{"compound": "Sr₂MoO₅", "space_group": "C2/m", "method": "DSH", "calculated largest spacing between adjacent energy levels near the Fermi level [eV]": 6.060, "calculated E_gap (HOMO-LUMO) [eV]": 6.060}
{"compound": "RbPd₂F₅", "space_group": "Imma", "system": "neutral missing Pd atom (4-fold site), 32-atom supercell, referenced to the pure elements", "method": "N12", "remark": "doubtful: it includes the strain energy of another functional's geometry", "defect formation enthalpy ΔHf [eV]": 0.07}
{"compound": "YIrGa", "space_group": "Pnma", "system": "(001) surface, 7.7 Å film", "method": "LDA", "DOS near EF (about ±0.2 eV) [states/eV per atom]": 0.831}
{"compound": "BaAuGa₂", "system": "(11-20) film, film thickness ~9 Å, plane indexed on the ordered lattice, Al replacing the outermost Ga atoms", "method": "GGA-PBEsol", "mean nearest-neighbour distance [Å]": 2.788, "thickness between the outermost atoms [Å]": 7.035, "separation between a replacement atom and the closest atom in the rest of the thin film [Å]": 2.582}
{"compound": "Mg₂AgGeTe₄", "space_group": "I-42m", "system": "neutral interstitial Mg, 32-site supercell", "method": "GGA-PBEsol", "DOS near EF (about ±0.4 eV) [states/eV per atom]": 0.177}
{"compound": "La5Y3S8", "space_group": "R-3m", "system": "neutral La vacancy (site 1 of 3), 32-atom cell, from the pure elements", "method": "r²SCAN", "defect formation enthalpy ΔHf [eV]": 2.22}
{"compound": "Ca2Pt7GaSi3", "space_group": "I-4m2", "system": "Bi substituting for Si (5-fold site), 1 in 6", "method": "MS-B86bl", "DOS near EF (about ±0.4 eV) [states/eV per atom]": 0.321}
{"compound": "MgHgZnS₃", "space_group": "Imm2", "method": "r²SCAN", "average electron effective mass [m_0]": 0.19}